[r²SCAN+rVV10] Y₃Ag₃Bi₄ (I4̄3d, no. 220): distance to the next valence band = 0.00 eV
[r²SCAN] CrRh₃ (Pm3̄m, no. 221): interband ε2 (0.5 eV) = 186, interband ε2 (0.75 eV) = 95, interband ε2 (1 eV) = 65, interband ε2 (1.25 eV) = 51, interband ε2 (1.5 eV) = 42, interband ε2 (2 eV) = 25
[r²SCAN+rVV10] SrCa₂PuTe₄ (P2/m, no. 10): states at Fermi level with spin-orbit coupling = 0.48 per eV per atom
[r²SCAN] Mg₂Pd₄Zn₃ (C2/m, no. 12): reflectance (450 nm) = 51 %, reflectance (550 nm) = 68 %, reflectance (633 nm) = 74 %, reflectance (650 nm) = 75 %
[r²SCAN] Zr₄ZnSn (P4/mcc, no. 124), 119Sn Mössbauer parameters: isomer shift against CaSnO3 or SnO2 (Sn) = 1.74 mm/s, quadrupole splitting (Sn) = -1.56 mm/s, field gradient Vzz (Sn) = 18.8 ×10²¹ V/m², field gradient's asymmetry (Sn) = 0.00
[r²SCAN] Ti₆WZn₅ (Cmmm, no. 65): elastic constant (C11) = 252 GPa, elastic constant (C12) = 35.1 GPa, elastic constant (C13) = 111 GPa, elastic constant (C22) = 235 GPa, elastic constant (C23) = 110 GPa, elastic constant (C33) = 170 GPa
[r²SCAN] Ti₅CuSn₃ (P6₃/mcm, no. 193): formation energy = -0.38 eV per atom
[r²SCAN] Ba₂BiIrO₆ (P1̄, no. 2): mean spins with what they induce (Ir) = 2 μB
[r²SCAN+rVV10] Cs₄YbSn₃Se₉ (R3, no. 146): mean Bader basin volume (Cs) = 38.0 Å³, mean Bader basin volume (Yb) = 17.1 Å³, mean Bader basin volume (Sn) = 21.3 Å³, mean Bader basin volume (Se) = 37.4 Å³
[r²SCAN] TiTaC2 (R-3m): field gradient Vzz (Ti) = 0.52 ×10²¹ V/m², field gradient's asymmetry (Ti) = 0.00, quadrupole coupling size (Ti) = 3.11 MHz, highest NQR line (Ti) = 0.666 MHz, field gradient Vzz (Ta) = -2.01 ×10²¹ V/m², field gradient's asymmetry (Ta) = 0.00
[r²SCAN shifted to the HSE06 gap] CuGeF₆ (P2₁/c, no. 14): refractive index at long wavelengths = 1.47, electronic permittivity = 2.17, refractive index at 589 nm = 1.48, birefringence at long wavelengths = 0.035, birefringence at 589 nm = 0.038, Abbe number = 75
[r²SCAN] CuNiFe₂Cr₈S₁₆ (R3m, no. 160): electrons per atom (filled shells, Cr 3d) = 4.7, band centre from the valence band top (filled shells, Cr 3d) = -2.55 eV, electrons per atom (filled shells, S 3p) = 4.7, band centre from the valence band top (filled shells, S 3p) = -3.67 eV
[r²SCAN] Ca2MgIr3 (P63/mmc): mean field temperature = 51 K, Curie Weiss temperature = 51 K, magnon bandwidth = 262 meV
[HSE06] Co₃OF₅ (P2₁, no. 4): calculated band gap = 2.73 eV
[r²SCAN] La₂Ni₃IrAs₄ (P4̄m2, no. 115): log moment slope with log volume = 1.24, hydrostatic bulk modulus = 130 GPa
[r²SCAN] Ba₂Cu₂In (C2/c, no. 15): plasma frequency = 2.56 eV, rms Fermi velocity = 3.24 ×10⁵ m/s, resistivity times mean free path = 26.3 ×10⁻¹⁶ Ω m², lowest plasma frequency = 2.30 eV, highest plasma frequency = 2.78 eV, resistivity times mean free path along best axis = 22.5 ×10⁻¹⁶ Ω m²
[HSE06] Zn₃Fe₂(SeO₃)₆ (P2₁/c, no. 14): sizes of the largest moments within atomic spheres (Fe) = 4.02 μB, sizes of the largest moments within atomic spheres (O) = 0.12 μB
[r²SCAN] IrPd2Al8 (C2/m): nearest neighbours (Ir–Al) = 2.48 Å, nearest neighbours (Pd–Al) = 2.57 Å
[r²SCAN+rVV10] KLa₂AgS₄ (Cmcm, no. 63): nearest neighbours (Ag–S) = 2.53 Å, nearest neighbours (La–S) = 2.88 Å, nearest neighbours (K–S) = 3.17 Å
[r²SCAN] FeRu₂Ir₆ (C2/m, no. 12): net magnetic moment = 0.00 μB per atom
[r²SCAN+rVV10] CH7N5O3 (P-1): electron density of states mass = 5.3 m_e, effective density of conduction states at 300 K = 3e+20 per cm³, distance to the next conduction band = 0.09 eV, hole mass = 19 m_e, hole density of states mass = 16 m_e, effective density of valence states at 300 K = 1.6e+21 per cm³
[r²SCAN] Fe₆Ge₂N (P4/mmm, no. 123): net magnetic moment = 0.70 μB per atom
[r²SCAN+rVV10 shifted to the HSE06 gap] BaYAgTe₃ (P2₁/m, no. 11): refractive index at long wavelengths = 2.75, electronic permittivity = 7.56, refractive index at 589 nm = 3.11, birefringence at long wavelengths = 0.070, birefringence at 589 nm = 0.116, onset of direct absorption at 1 per μm = 1.84 eV
[r²SCAN] Ag₂Cu₂AsO₆ (C2/m, no. 12): log moment slope with log volume = 0.26, hydrostatic bulk modulus = 64.1 GPa
[HSE06] LiSrRu2O8 (C2/m): sizes of the largest moments within atomic spheres (Ru) = 0.61 μB, sizes of the largest moments within atomic spheres (O) = 0.13 μB
[r²SCAN] LaAsS (Pnma): energy above hull = 0.0 meV/atom, cohesive energy = 5.16 eV/atom, density = 5.60 g/cm³
[r²SCAN] Li₄P₃ (Pnma, no. 62): formation energy = -0.66 eV per atom
[r²SCAN] Ti2CN (R-3m): wavelength (dip in reflectance) = 630 nm, reflectance (dip in reflectance) = 28 %
[r²SCAN] Ba₂CaPt₂ (Immm, no. 71): permittivity at 633 nm (ε1) = -0.83, permittivity at 633 nm (ε2) = 11
[r²SCAN+rVV10 shifted to the HSE06 gap] Ba₂ZnP₂ (Cmc2₁, no. 36): refractive index at 589 nm (along a) = 3.36, refractive index at 589 nm (along b) = 3.42, refractive index at 589 nm (along c) = 3.27
[r²SCAN] Zr₉Pt₁₁ (I4/m, no. 87): plasma frequency = 2.48 eV, rms Fermi velocity = 2.78 ×10⁵ m/s, resistivity times mean free path = 23.5 ×10⁻¹⁶ Ω m², lowest plasma frequency = 2.33 eV, highest plasma frequency = 2.74 eV, resistivity times mean free path along best axis = 19.6 ×10⁻¹⁶ Ω m²
[r²SCAN] Nb3SiC (Cmcm): states at the Fermi level per eV per atom of its element (Nb 4d) = 0.63, states at the Fermi level per eV per atom of its element (Si 3p) = 0.081, states at the Fermi level per eV per atom of its element (C 2p) = 0.11